Computed values

| Formula | Space group | Case | Functional | Remark | Result |
|---|---|---|---|---|---|
| BaZnBr4 | I41/a | - | r2SCAN+rVV10 | - | net moment 0.00 μB/atom |
| LaSbOSe$_2$ | #129 | - | r2SCAN+rVV10 | - | energy of formation -1.88 eV/atom |
| Mg3BeAl8O16 | P63mc | - | r2SCAN+U, scaled to measurement | - | energy of Mn²⁺'s emission from r2SCAN+U 2.45 eV |
| ZnTe with 10% CdTe, doped with 10^20.2 cm⁻³ As, grown at 1000 °C with anion share 0.25 | - | - | r2SCAN | - | log10 of the holes per cm³ 20.20; log10 of the compensating charge per cm³ 16.36 |
| 1T-TaSe$_2$ | - | - | r2SCAN+rVV10 | - | net moment 0.00 μB/atom |
| ZrMgLi$_2$O$_4$ | #13 | - | r2SCAN+rVV10 | - | net moment 0.00 μB/atom |
| MoNaSbO$_6$ | #173 | - | r2SCAN+U | - | calculated band gap 2.40 eV |
| Ni$_2$Mg$_2$Pu | #59 | - | DFT-r2SCAN | - | largest atomic moment 4.60 μB; magnetisation 0.00 T; size of the spin polarisation at Fermi level 0.0 %; lead of parallel spins over the best other order -8 meV per magnetic atom |
| LaCoGaGe2 | I4mm | (100) surface | RPBE | - | adsorption energy of H by RPBE -0.27 eV |
| SnZnIrLaGe | #129 | - | DFT-r2SCAN | - | energy of formation -0.70 eV/atom |
| SnNi$_2$ | #194 | - | DFT-r2SCAN | - | net moment 0.00 μB/atom |
| thin Cl–Si$_2$Ge$_2$–H layer compressed by 1% and carrying 1.5×10¹³ excess electrons per square centimeter | - | - | LDA (rigid bands) | - | gate voltage 0.633 V; capacitance-equivalent thickness 1.61 nm |
| AlRu$_2$Ac$_2$(0 1 0) surface | #64 | - | DFT-r2SCAN | - | work function 2.17 eV |
| ordered Cs$_{0.25}$K$_{0.75}$S | #164 | - | r2SCAN+rVV10 | - | net moment 0.00 μB/atom |
| ReNb$_3$ | #225 | - | DFT-r2SCAN | - | net moment 0.00 μB/atom |
| Zn$_2$Ni$_4$Ca | #136 | - | DFT-r2SCAN | the magnetic order is undecided | largest atomic moment 0.21 μB; magnetisation 0.00 T; size of the spin polarisation at Fermi level 0.0 %; lead of parallel spins over the best other order -1 meV per magnetic atom |